amorphous InGaZnO4 of low density (5.24 g/cm³), O atom (bonded to 2 In and 1 Zn; to 1 In and 2 Zn without the defect; 2.58 Å from the defect) at an O vacancy holding two H (charge 0; as two H on metals; the missing O was bonded to 2 Ga and 1 Zn; nearest metals Zn at 1.7 Å, Ga at 2.0 Å, Ga at 2.7 Å, Zn at 2.8 Å and Zn at 3.5 Å) by HSE06 on r2SCAN geometries (remark: such values missed their lab check; a learned potential made the glass; includes a lasting rearrangement of the glass) -> quadrupole coupling C_Q of ¹⁷O 4.10 MHz